| Crystal | Symmetry | Case | Functional | Formation enthalpy [eV] |
|---|---|---|---|---|
| Ga3NP2 | Imm2 | neutral Ga monovacancy (next to 1 N), 30-site supercell, all Δμ = 0 relative to the elemental phases | MACE-MPA-0+D3(BJ) (machine-learned potential) | 2.94 |